DFT results

## Hf1 Se6 Sn2, sheet, under an in-plane biaxial strain of +1.5%
PBEsol results
valence band maximum below the vacuum level: 5.94 eV

## MnFe2Pt (Pmm2), +1.5% uniaxial strain along [010]
revTPSS results
N(E) within ~0.2 eV of E<sub>F</sub>: 0.719 states/eV per atom
spin polarisation in the vicinity of the Fermi level: -39.12 %
maximum spin magnetic moment on a single atom: 3.439 μ_B

## Co1 Ge2 O7 Pb1 (Cmcm)
PBE+U results
calculated gap between occupied and unoccupied bands at the sampled k-points (may overestimate the band gap, reported as 0 below 0.1 eV): 1.52 eV

## L10 NiCu, (001) biaxial strain, ε = -2.4%
PET-OMat-S (machine-learned potential) results
V/N: 11.0 A^3/atom

## As2 Nb5 P4 Ta1 (Imm2), +1% biaxial strain in (001), no Poisson relaxation
PBEsol results
mean distance to the closest neighbouring atom: 2.547 Å
minimum distance from Nb to its nearest neighbors: 2.524 Å
longest Nb bond length in the first coordination shell: 2.614 Å

## AuAg2In (Fm-3m), at 3 GPa
MACE-MPA-0 (machine-learned potential) results
V/N: 18.4 A^3/atom

## W3Cu2Al4 (C222)
MACE-MPA-0 (machine-learned potential) results
lowest zone-center optical phonon frequency (negative if imaginary): -99.06 1/cm

## ordered Na<sub>0.5</sub>Li<sub>0.5</sub>CrO<sub>2</sub> (P2)
PBE+U results
magnetic moment: 0.00 Bohr magnetons per atom

## Ba1 Li1 Lu1 O6 Te1 (F-43m)
PBE results
lowest zone-center optical phonon frequency (negative if imaginary): -273.6 1/cm

## bixbyite indium oxide (Ia-3), -3% biaxial strain in (001), no Poisson relaxation
PBEsol results
CBM effective mass: 0.19 mₑ
experimental value: unstrained In2O3 (cubic, Ia-3): electron mass = 0.3 m_e

## Hf2 N4 Si1 (Cc)
mBJ results
calculated min. direct gap: 3.378 eV

## ordered Mg<sub>0.5</sub>Hg<sub>0.5</sub>S (R3m)
LDA results
CBM effective mass: 0.09 mₑ